Q: What does HSE give for a single-atom F adsorbate on the Se face of unsupported Janus 2H WSSe monolayer (remark: not checked against measurements)?
A: The binding energy of the free neutral atom to the sheet (positive if bound) is 1.13 eV.